Computed values

With Boltzmann equation in the hybrid HSE06, with Bi's mass set to 127.6, we obtain for BiGa2P [I-42d] (temperature: 300, grain: 20, mass of: Bi, mass: 127.6) (remark: k-mesh untested) a κ_ph,b (300 K, HSE06 BTE, modified mass for one atomic species) of 16.97 W/m-K, a lattice thermal conductivity along the c axis at room temperature (BTE, HSE06) with the atomic mass of one element altered of 13.78 W/m-K and an orientationally averaged lattice thermal conductivity κ_lat with boundary scattering in 20 nm grains and a modified mass for one element (HSE06-BTE, T = 300 K) of 2.76 W/m-K.
Calculations on V4SrO10 [P-1] (temperature: 300, mass of: Sr, mass: 300.0) with Boltzmann equation in the hybrid HSE06, with Sr's mass set to 300 (remark: without scattering by spins) yield a κ_ph,b (300 K, HSE06 BTE, modified mass for one atomic species) of 2.67 W/m-K and a lattice thermal conductivity along the c axis at room temperature (BTE, HSE06) with the atomic mass of one element altered of 1.29 W/m-K.
Calculations on VO [Pmmn] (temperature: 300, grain: 20, mass of: O, mass: 4.0) with Boltzmann equation in the hybrid HSE06, with O's mass set to 4 (remark: without scattering by spins) yield a κ_ph,b (300 K, HSE06 BTE, modified mass for one atomic species) of 120.44 W/m-K, a lattice thermal conductivity along the c axis at room temperature (BTE, HSE06) with the atomic mass of one element altered of 86.48 W/m-K and an orientationally averaged lattice thermal conductivity κ_lat with boundary scattering in 20 nm grains and a modified mass for one element (HSE06-BTE, T = 300 K) of 19.64 W/m-K.
Calculations on La2SnTe [C2/c] (temperature: 300, mass of: La, mass: 60.0) with Boltzmann equation in the hybrid HSE06, with La's mass set to 60 (remark: without scattering by electrons; metallic, and in good metals electrons carry most of the heat; the lattice part leaves out scattering by electrons, so may be too high) yield a κ_ph,b (300 K, HSE06 BTE, modified mass for one atomic species) of 11.17 W/m-K and a lattice thermal conductivity along the c axis at room temperature (BTE, HSE06) with the atomic mass of one element altered of 11.46 W/m-K.